Computed values

Mg2CdZn2Te5 [I-4m2], Co on Mg's site, in the growth that favours it most
functional: r2SCAN+rVV10 with HSE06 band edges
formation energy E_f of the defect with charge 0 for a Fermi level at the top of the valence band: 0.49 eV
formation energy E_f of the defect with charge -1 for a Fermi level at the top of the valence band: 2.19 eV

Ga7Se10 [R32], I substitutional on Se (I_Se), position 9d, fractional coordinates 0.59, 0, 0, growth limit with the lowest E_form for this defect
functional: r2SCAN+rVV10 with HSE06 band edges
remark: further charges may be stable
formation energy E_f of the defect with charge +1 for a Fermi level at the top of the valence band: -0.20 eV
formation energy E_f of the defect with charge 0 for a Fermi level at the top of the valence band: 1.78 eV
formation energy E_f of the defect with charge -1 for a Fermi level at the top of the valence band: 3.64 eV

Zn2OS [I-42d], V on Zn's site
functional: r2SCAN with HSE06 band edges
ZPL (e⁻ capture at q = +2): 1.67 eV
reorganization energy for electron capture by the q = +2 defect: 0.66 eV
⟨ħω⟩ (e⁻ capture, initial q = +2): 66 meV
lower bound to the Huang-Rhys S factor for electron capture at a centre in charge state +2: 10.1
classical electron capture barrier for charge state +2: 0.38 eV
emission peak energy for radiative electron capture in charge state +2: 1.01 eV

HfO2 [Pca21], vacant O site complexed with H at an interstitial site (Va_O–H_i)
functional: HSE06 hybrid DFT
metastable (2+/3+) defect level above the top of the valence band: 3.70 eV
metastable (2+/3+) defect level below the bottom of the conduction band: 2.39 eV
metastable (2-/1-) defect level above the top of the valence band: 5.63 eV
metastable (2-/1-) defect level below the bottom of the conduction band: 0.46 eV
metastable (3-/2-) defect level above the top of the valence band: 5.42 eV
metastable (3-/2-) defect level below the bottom of the conduction band: 0.67 eV